Simulation summary

Al2S3 (space group Pna21)
functional: r2SCAN meta-GGA
lowest photon energy hν with α ≥ 10 μm⁻¹: 3.730 eV
optical reflectivity at a wavelength of 589 nm: 20.43 %
refractive index at 589 nm: 2.649
extinction coefficient k at 589 nm: 0.000
refractive index at 193 nm: 3.123
extinction coefficient k at 193 nm: 1.952

t-HfO2, +1.6% uniaxial strain along [110], other dimensions held
functional: DFT (PBEsol)
remark: doubtful: the result may have an error that comes from the set-up or the analysis
electron effective mass m*: 0.79 mₑ